DFT results

* SrIr2In9 (space group P6/mmm), -1.2% biaxial strain in the (11-20) plane: PBEsol DOS within ~0.4 eV of E_F 0.311 states/eV per atom, E(ε) − E(0) 2.243 meV atom⁻¹, half-trace of the in-plane stress tensor (compression negative) -1.187 GPa
* trigonal Ag₂CeN₂ (space group P3̄m1, trigonal): r2SCAN+D4 formation energy per atom -0.41 eV atom⁻¹
* hexagonal LaGd₃Cd₁₂ (space group P6̄m2, hexagonal): r²SCAN formation energy per atom -0.30 eV atom⁻¹
* monoclinic In₄AlP₂Sb₃ (space group C2, monoclinic), sheared by +5.4% between the [001] and [010] axes: r²SCAN average nearest-neighbor distance 2.564 Å, smallest first-neighbour distance of indium 2.566 Å, longest In bond length in the first coordination shell 2.840 Å